compound	symmetry	system	theory	remark	result
tetragonal In4P2BiSb	P-4m2, #115	-	PBEsol+D3	-	lowest optical phonon at the zone centre (negative if imaginary) 23.94 cm⁻¹
monoclinic tungstic oxide	P21/c, #14	under uniaxial strain of +3% in the [010] direction	HSE06 hybrid DFT	doubtful: the cells may differ in a second way, such as a distortion that only some of them made, so their differences needn't come from the stated change	lowest optical phonon at the zone centre (negative if imaginary) 32.56 cm⁻¹
tetragonal VMo3Cu4Al4	I4mm, #107	at 4 gigapascals	DFT (PBEsol)	-	lowest optical phonon at the zone centre (negative if imaginary) 15.62 cm⁻¹
orthorhombic Hf2ZrN	Immm, #71	-	SevenNet-l3i5 (machine-learned potential)	-	lowest optical phonon at the zone centre (negative if imaginary) 91.59 cm⁻¹
rhombohedral Ba2AuCu	R3m, #160	under uniaxial strain of -2.4% in the [1-100] direction	DFT (PBEsol)	-	lowest optical phonon at the zone centre (negative if imaginary) 46.38 cm⁻¹
orthorhombic HfNb5	Cmmm, #65	-	DFT-LDA	-	lowest optical phonon at the zone centre (negative if imaginary) 93.96 cm⁻¹
cubic Sn3Si5	P-43m, #215	-	DFT (PBEsol)	-	lowest optical phonon at the zone centre (negative if imaginary) 64.54 cm⁻¹
hexagonal MgPd2Ga	P63/mmc, #194	-	MACE-MPA-0 (machine-learned potential)	-	lowest optical phonon at the zone centre (negative if imaginary) 52.31 cm⁻¹
orthorhombic GeSi5C2	Amm2, #38	at 4.5 gigapascals	DFT (PBEsol)	-	lowest optical phonon at the zone centre (negative if imaginary) 68.28 cm⁻¹
rhombohedral SrPbTe2	R-3m, #166	-	r2SCAN meta-GGA	-	lowest optical phonon at the zone centre (negative if imaginary) 46.97 cm⁻¹; mean lattice thermal conductivity at 300 K 1.207 W/(m K); lattice thermal conductivity along the c axis at 300 K 1.242 W/(m K); mean lattice thermal conductivity at 300 K with a single isotope of each element 1.211 W/(m K)
rhombohedral BiAlSe3	R3m, #160	-	HSE06+D3	-	lowest optical phonon at the zone centre (negative if imaginary) 47.22 cm⁻¹
rhombohedral SrVF6	R-3m, #166	same cell size and shape as BaVF6	SevenNet-0 (machine-learned potential)	-	lowest optical phonon at the zone centre (negative if imaginary) -74.97 cm⁻¹